{"compound": "Tl2HgSiSe4", "space_group": "No. 121", "method": "r2SCAN+rVV10", "pressure derivative of the highest mode frequency [cm-1/GPa]": 2.1, "γi of the highest-frequency mode": 0.17, "lowest Grüneisen parameter among modes from 50 cm-1 upward": 0.17, "bulk modulus B [GPa]": 32}
{"compound": "LaSiP3", "space_group": "No. 14", "method": "r2SCAN", "largest ωLO among the polar modes [cm^-1]": 517}
{"compound": "WTeSe", "space_group": "No. 12", "system": "at 300 K", "method": "r2SCAN+rVV10", "median vg of heat-carrying phonons along the direction of lowest κ [km s⁻¹]": 1.0, "median lifetime of the phonons responsible for heat conduction along the hardest heat-flow direction [ps]": 130}
{"compound": "Dy3Ni6Ga2", "space_group": "No. 229", "method": "r2SCAN", "max. phonon frequency [cm^-1]": 268, "⟨ωph⟩ [cm^-1]": 150, "Debye temperature from the mean lattice vibrational frequency [K]": 287, "largest phonon band gap [cm^-1]": 0, "zero-point energy (ZPE) [meV per atom]": 27.8, "isochoric specific heat capacity (298 K) [J/(g K)]": 0.267}